First-principles data

[DFT-LDA] (1 0 0)-oriented NbGeAs surface (P4/nmm), 7.1 Å thick film: density of states within about 0.2 eV of the Fermi level = 0.636 states/eV per atom